First-principles data

1. IrCl3* + SiCl3* → IrCl2* + SiCl4* on the Si-terminated IrSi(011) surface (b < a < c): harmonic transition-state theory on r²SCAN+rVV10//rev-vdW-DF2 (remark: the same calculation in rev-vdW-DF2 missed its lab check on barriers; the barrier may be far too high, as the path may not begin at the reactant's lowest pose; the path may not begin at the reactant's pose; further bonds break past the saddle) log10(k_rev/s⁻¹) at 300 °C, per site at unit coverages 4.1
2. dried amorphous SiO2, with strained, exposed Si and 1.4 free OH per nm², C atom (in CO; bonded to O, and to O and Si of the surface) of reacted CO (inserted into a surface Si-O bond), coverage 0.69 per nm²: r²SCAN+rVV10 (remark: one small patch, and a learned potential made the glass; the surface is metastable, as it has a lower form; other products may be lower) bond length d(C-O) 1.19 Å, C–O bond length to the surface 1.40 Å, C–Si bond length to the surface 1.91 Å, height above the topmost non-hydrogen atom of the adsorbate-free surface -0.7 Å
3. IGZO (space group P2/m), gallium-site vacancy, Ga and Zn ordered in rows, charge 0, spin 1/2, about C1 symmetry, nucleus: In with 6 O at 2.13 to 2.22 Å, 4.74 Å from the atom with the most spin: hybrid DFT (HSE06) (remark: the state is in doubt; the isotropic part lacks core polarization) smallest-magnitude principal value of the ¹¹⁵In hyperfine tensor -6.79 MHz, indium-115 hyperfine tensor eigenvalue with the second-largest absolute value -6.94 MHz, ¹¹⁵In hyperfine A-tensor eigenvalue with the largest absolute value -7.49 MHz
4. gaseous SiF2(NH2)2, name: diaminodifluorosilane: ωB97X-D3(BJ) charge on the Si atom from Hirshfeld population analysis (HPA) 0.55 e, Hirshfeld charge per F atom -0.21 e, Hirshfeld q(NH2) per ligand -0.06 e
5. amorphous MoO3 surface bearing 4.1 OH groups per square nanometer, a model of the native oxide on Mo metal, reaction [C4H9S]* + MoO2Cl2 → Cl* + [C4H9S]MoO2Cl at a full inhibitor layer of butanethiol (bound by BuSH + OH* → C4H9S* + H2O; 4.1 per nm²), less one molecule per cell,, lateral cell area: 1.46 nm²: r²SCAN+rVV10 (remark: not checked against measurements; from a constrained structure, not a true saddle; one patch of a glass that a learned potential made) TS energy relative to separated reactants 0.17 eV, activation barrier relative to the adsorbed state 1.18 eV
6. surface reaction CH2C(C)CH(ads) + O(ads) → CH2C(C)C(ads) + OH(ads) on Ru(10-15): rev-vdW-DF2 (remark: not checked against measurements) reaction energy E_rxn, non-interacting separate adsorbates 0.28 eV
7. the transition state of the gas-phase abstraction Ir(EtCp)(chd) + OH → Ir(cyclo[C(CH2CH2)CHCHCHCH])(chd) + H2O, doublet path; chd: 1,3-cyclohexadiene: ωB97X-D3(BJ) breaking C–H bond length 1.22 Å, MBO of the breaking C–H bond 0.69, interatomic distance R(O-H) of the incipient bond 1.32 Å, Mayer bond order between the bond-forming O and H atoms 0.39
8. AlH2Cl* dissociation to AlH2* + Cl* on the Al3Sc(111) surface exposing both Al and Sc: harmonic transition-state theory on optB88-vdW//rev-vdW-DF2 (remark: the same calculation in rev-vdW-DF2 missed its lab check on barriers; the saddle has no imaginary mode on a rigid slab) log₁₀ of the forward rate constant k_f (s⁻¹) at 200 °C 12.1, log₁₀ of the forward rate constant k_f (s⁻¹) at 300 °C 12.2, log₁₀ of the forward rate constant k_f (s⁻¹) at 400 °C 12.2, log10(k_rev/s⁻¹) at 300 °C, per site at unit coverages 9.1, log10 of the reactive sticking coefficient at 300 °C 0.0